First-principles data

3-atom Co cluster on the Mo(110) surface, most stable cluster geometry obtained, surface reaction not included | RPBE (remark: the same calculation in r2SCAN+rVV10 missed its lab check; its magnetic state differs between methods) | E_b/n relative to isolated adatoms (positive = attractive) 0.07 eV | energy to remove one atom from the cluster as an isolated adatom 0.06 eV | per-atom energy with the bulk metal as zero 0.33 eV | cluster binding energy per atom with respect to atoms in vacuum (> 0 if bound) 4.03 eV
single Ru adatom at an A step (with a square microfacet), with Ag in every third site of its edge, of Ru(0001) | transition-state theory on r²SCAN+rVV10 with PBEsol's prefactor (remark: this method missed its lab check on barriers; the adatom is metastable, as it's lower once it enters or rearranges the surface; the program warned about an electronic state; the slab's magnetism may be an artefact; the added element's arrangement is assumed; the prefactor is assumed, and may be tenfold off) | single-path rate of adatom descent at the step via atomic exchange at 25 °C 730000 s⁻¹ | single-path rate of adatom descent at the step via atomic exchange at 100 °C 1.6e+07 s⁻¹ | single-path rate of adatom descent at the step via atomic exchange at 250 °C 5.3e+08 s⁻¹ | single-path rate of adatom descent at the step via atomic exchange at 400 °C 3.7e+09 s⁻¹